## Ge (space group Fd-3m), interstitial Cl at the Lomer edge dislocation, Burgers vector 1/2⟨110⟩, line along ⟨110⟩, glide plane (001), core structure: 5/7 ring, one defect per 16.1 Å of line
r2SCAN meta-GGA results
remark: the crystal between the cell's cores is strongly sheared
distance between chlorine and its closest atom in the bulk, charge +1: 2.27 Å
Löwdin atomic charge on Cl in the bulk (q = +1): -0.06 e